First-principles data

breakdown of Ru(PF2)2(PF3)2 already adsorbed on ruthenium (0001) into Ru(PF2)(PF3)2* and PF2* by harmonic transition-state theory on r²SCAN+rVV10//rev-vdW-DF2 (remark: the same calculation in rev-vdW-DF2 missed its lab check on barriers) => log10(k1/s⁻¹), forward step, T = 200 °C 9.8, log10(k1/s⁻¹), forward step, T = 300 °C 10.3, log10(k1/s⁻¹), forward step, T = 400 °C 10.7, log10 of the site-normalized backward rate constant in s⁻¹ at unit coverages, 300 °C 11.3
CHNH* → HCN* + H* on Al/Ni-terminated NiAl(110) by harmonic transition-state theory on RPBE//rev-vdW-DF2 => log10(k1/s⁻¹), forward step, T = 200 °C -0.3, log10(k1/s⁻¹), forward step, T = 300 °C 2.1, log10(k1/s⁻¹), forward step, T = 400 °C 3.8, log10 of the site-normalized backward rate constant in s⁻¹ at unit coverages, 300 °C 3.0
splitting of chemisorbed SiHI2 into adsorbed SiI2 and a hydrogen adatom on Si-terminated Mo3Si(110) by harmonic transition-state theory on optB88-vdW//rev-vdW-DF2 (remark: the same calculation in rev-vdW-DF2 missed its lab check on barriers) => log10(k1/s⁻¹), forward step, T = 200 °C 6.1, log10(k1/s⁻¹), forward step, T = 300 °C 7.3, log10(k1/s⁻¹), forward step, T = 400 °C 8.2, log10 of the site-normalized backward rate constant in s⁻¹ at unit coverages, 300 °C 9.5
reaction AlH(N(CH3)2)2* → Al(N(CH3)2)2* + H* on Al-terminated Al3Ta(110) by harmonic transition-state theory on optB88-vdW//rev-vdW-DF2 (remark: the same calculation in rev-vdW-DF2 missed its lab check on barriers; no saddle was found on the path) => log10(k1/s⁻¹), forward step, T = 200 °C 5.7, log10(k1/s⁻¹), forward step, T = 300 °C 7.2, log10(k1/s⁻¹), forward step, T = 400 °C 8.3, base-10 logarithm of the reactive sticking coefficient at 300 °C 0.0
elementary step *AlH3(N(CH3)3) → *AlH3 + *N(CH3)3 on the (111) surface of nickel by harmonic transition-state theory on optB88-vdW//rev-vdW-DF2 (remark: the same calculation in rev-vdW-DF2 missed its lab check on barriers; it probably has a faster way to split; no saddle, and the path may rise further) => log10(k1/s⁻¹), forward step, T = 200 °C -2.3, log10(k1/s⁻¹), forward step, T = 300 °C 0.5, log10(k1/s⁻¹), forward step, T = 400 °C 2.5, log10 of the site-normalized backward rate constant in s⁻¹ at unit coverages, 300 °C 6.5, base-10 logarithm of the reactive sticking coefficient at 300 °C 0.0
the reaction CN* → C* + N* on Al-terminated γ-TiAl(110) by harmonic transition-state theory on RPBE//rev-vdW-DF2 => log10(k1/s⁻¹), forward step, T = 200 °C 4.6, log10(k1/s⁻¹), forward step, T = 300 °C 6.0, log10(k1/s⁻¹), forward step, T = 400 °C 7.1, log10 of the site-normalized backward rate constant in s⁻¹ at unit coverages, 300 °C -4.5
reaction W(N(CH3)2)* → W(CH3NCH2)* + H* on W(110) by harmonic transition-state theory on r²SCAN+rVV10//rev-vdW-DF2 (remark: the same calculation in rev-vdW-DF2 missed its lab check on barriers) => log10(k1/s⁻¹), forward step, T = 200 °C 7.4, log10(k1/s⁻¹), forward step, T = 300 °C 8.5, log10(k1/s⁻¹), forward step, T = 400 °C 9.2, log10 of the site-normalized backward rate constant in s⁻¹ at unit coverages, 300 °C -0.8
surface reaction CH2CCHC(ads) → CH2CCC(ads) + H(ads) on ScSi(010) with mixed Sc/Si termination (c < a < b) by harmonic transition-state theory on RPBE//rev-vdW-DF2 => log10(k1/s⁻¹), forward step, T = 200 °C 0.9, log10(k1/s⁻¹), forward step, T = 300 °C 3.0, log10(k1/s⁻¹), forward step, T = 400 °C 4.5, log10 of the site-normalized backward rate constant in s⁻¹ at unit coverages, 300 °C 4.1
dissociation of adsorbed HCl into adsorbed Cl and H on Si-terminated Mo5Si3(110) by harmonic transition-state theory on rev-vdW-DF2 (remark: this method missed its lab check on barriers) => log10(k1/s⁻¹), forward step, T = 200 °C 11.5, log10(k1/s⁻¹), forward step, T = 300 °C 11.6, log10(k1/s⁻¹), forward step, T = 400 °C 11.6, log10 of the site-normalized backward rate constant in s⁻¹ at unit coverages, 300 °C -3.3, base-10 logarithm of the reactive sticking coefficient at 300 °C -0.6
elementary step cyclo[CH(SiH2)CHCHCHCH]_ads → Cp_ads + SiH2_ads at the silicon-terminated NiSi2(111) surface by harmonic transition-state theory on rev-vdW-DF2 (remark: this method missed its lab check on barriers) => log10(k1/s⁻¹), forward step, T = 200 °C 1.7, log10(k1/s⁻¹), forward step, T = 300 °C 4.0, log10(k1/s⁻¹), forward step, T = 400 °C 5.6, log10 of the site-normalized backward rate constant in s⁻¹ at unit coverages, 300 °C 5.3
CH3NH2(ads) → CH3NH(ads) + H(ads) on the Co(0001) surface by harmonic transition-state theory on optB88-vdW//rev-vdW-DF2 (remark: the same calculation in rev-vdW-DF2 missed its lab check on barriers) => log10(k1/s⁻¹), forward step, T = 200 °C 2.3, log10(k1/s⁻¹), forward step, T = 300 °C 4.1, log10(k1/s⁻¹), forward step, T = 400 °C 5.5, log10 of the site-normalized backward rate constant in s⁻¹ at unit coverages, 300 °C 3.2, base-10 logarithm of the reactive sticking coefficient at 300 °C -3.5
the reaction SiHCl3* → SiCl3* + H* on Si-terminated tetragonal MoSi2(112) by harmonic transition-state theory on RPBE//rev-vdW-DF2 (remark: the reactant is unbound in this method, so this means little) => log10(k1/s⁻¹), forward step, T = 200 °C 5.4, log10(k1/s⁻¹), forward step, T = 300 °C 6.6, log10(k1/s⁻¹), forward step, T = 400 °C 7.4
HI_ads + O_ads → OH_ads + I_ads on silicon-terminated IrSi(011) (indexed with b < a < c) by harmonic transition-state theory on r²SCAN+rVV10//rev-vdW-DF2 (remark: the same calculation in rev-vdW-DF2 missed its lab check on barriers) => log10 of the forward rate coefficient in s⁻¹ per surface site at 200 °C, for unit coverages of the reactants 12.6, log10 of the forward rate coefficient in s⁻¹ per surface site at 300 °C, for unit coverages of the reactants 12.6, log10 of the forward rate coefficient in s⁻¹ per surface site at 400 °C, for unit coverages of the reactants 12.7, log10 of the site-normalized backward rate constant in s⁻¹ at unit coverages, 300 °C -9.6
cyclo[C(CH)CHCHCHCH]* isomerization to CHCHCHCHCCH* over Si-terminated PtSi(011) (indexed with b < a < c) by harmonic transition-state theory on optB88-vdW//rev-vdW-DF2 (remark: the same calculation in rev-vdW-DF2 missed its lab check on barriers) => log10(k1/s⁻¹), forward step, T = 200 °C -3.0, log10(k1/s⁻¹), forward step, T = 300 °C 0.0, log10(k1/s⁻¹), forward step, T = 400 °C 2.1, log10(k_rev/s⁻¹) at 300 °C 2.4
SiH2Cl* → SiHCl* + H* on the Si-terminated tetragonal WSi2(112) surface by harmonic transition-state theory on RPBE//rev-vdW-DF2 => log10(k1/s⁻¹), forward step, T = 200 °C 6.1, log10(k1/s⁻¹), forward step, T = 300 °C 7.1, log10(k1/s⁻¹), forward step, T = 400 °C 7.8, log10 of the site-normalized backward rate constant in s⁻¹ at unit coverages, 300 °C 5.4
the reaction AlI3* → AlI2* + I* on Al/Sc-terminated Al3Sc(111) by harmonic transition-state theory on rev-vdW-DF2 (remark: this method missed its lab check on barriers) => log10(k1/s⁻¹), forward step, T = 200 °C 10.4, log10(k1/s⁻¹), forward step, T = 300 °C 10.7, log10(k1/s⁻¹), forward step, T = 400 °C 11.0, log10 of the site-normalized backward rate constant in s⁻¹ at unit coverages, 300 °C 10.1, base-10 logarithm of the reactive sticking coefficient at 300 °C 0.0